Crystal  Case  Functional  Result
protonolysis reaction Nb(CH3O)2Cl3(g) + CH3OH(g) → Nb(CH3O)3Cl2(g) + HCl(g)  -  ωB97X-D3(BJ)  length of the newly formed Nb–O bond in the first product 1.85 Å; Mayer bond order (MBO) of the newly formed Nb–O bond in the first product 1.05; Hirshfeld charge of Nb in the first product 0.89 e; new H–Cl bond length in the second product 1.28 Å; H–Cl Mayer bond order in the second product (new bond) 0.99
the reactant complex of the gas-phase protolysis Nb(CH3O)5 + HCOOH → Nb(CH3O)4(HCOO) + CH3OH  singlet  ωB97X-D3(BJ)  distance between the Nb and O atoms whose bond is broken in the reaction 1.99 Å; Mayer bond order (MBO) of the Nb–O bond cleaved during the reaction 0.72; distance between the H and O atoms whose bond is broken in the reaction 1.01 Å; Mayer bond order (MBO) of the H–O bond cleaved during the reaction 0.88; distance between the Nb and O atoms that become bonded in the reaction 4.01 Å; Mayer bond order for the niobium–oxygen bond established in the course of the reaction 0.00